Simulation summary

Q: What does transition-state theory on HSE06-D3(BJ)//r2SCAN+rVV10 give for the reaction SiMe2(C2H4CF3)(NMe2) → SiMe2(C2H4CF3)* + NMe2* (SiMe2(C2H4CF3)(NMe2) = (dimethylamino)dimethyl(3,3,3-trifluoropropyl)silane) on amorphous HfO2 with 6.7 OH per nm² (1.19 nm² cell, gas at 10 Pa) (remark: r2SCAN+rVV10 missed its lab check on sticking probabilities; one patch of a glass that a learned potential made; other bonds change too; the product can fall back, so it assumes a further step that takes 1 s; the saddle covers only part of the step; with estimated vibrations)?
A: The log10 of the net rate per site in s⁻¹ at 150 °C, ignoring competing reactions is -10.2, the log10 of the net rate per site in s⁻¹ at 250 °C, ignoring competing reactions is -11.4, the log10 of the net rate per site in s⁻¹ at 350 °C, ignoring competing reactions is -12.3 and the log10 of the net rate per site in s⁻¹ at 450 °C, ignoring competing reactions is -13.0.